Simulation summary

interstitial H near the interface of amorphous Al2O3 on β-Ga2O3(-201), on the a-Al2O3 side, 1.2 Å from interface 2, bonds: 1 O at charge +1, 1 Ga at charge -1 by r²SCAN (remark: one site in one model; shallow levels aren't counted) → stable charge across the gap of β-Ga2O3 1 e